Simulation summary

[r²SCAN+rVV10] Sc3PbO (No. 221): ΔEf = -1.5 eV atom⁻¹
[r²SCAN+rVV10] Mn5Si3-type Y5Si3: shear modulus = 58 GPa, Young modulus = 139 GPa
[r²SCAN+rVV10] RbNdTe2 (No. 166): shear modulus = 18 GPa, Young modulus = 45 GPa
[DFT (r2SCAN)] NaInS2 (Pna21): hydrogenic donor binding energy = 105.6 meV, hydrogenic donor radius = 10.0 angstrom, effective static dielectric constant seen by a point charge = 7.0
[hybrid DFT (HSE06)] TlTaO3 (C2/m): calculated band gap Eg = 3.8 eV
[DFT (r2SCAN)] CeCo2Ge2 (No. 139), ISPIN = 1: calculated band gap Eg = 0.0 eV
[DFT (r2SCAN)] Sc3Rh4Zn (R-3m): ΔEf = -1.0 eV atom⁻¹
[a hydrogen-like model (on r²SCAN's band mass)] Ag2CdSnTe4 (No. 121), H_i center (remark: a hydrogen-like estimate): donor transition level below the conduction band minimum = 0.01 eV, deepest defect level measured from the nearest band edge = 0.01 eV
[DFT (r2SCAN)] HfTaRe (No. 129): bulk modulus = 195 GPa
[DFT (r2SCAN)] Tm3Pd8Sb4 (No. 225): volume = 19 Å³/atom
[r²SCAN+rVV10] (10-3)-oriented La9InTe14 surface (No. 1) (remark: may be polar): E_surf = 0.6 J m-2
[DFT (r2SCAN)] Y4Pt3Zn (No. 25): volume = 22 Å³/atom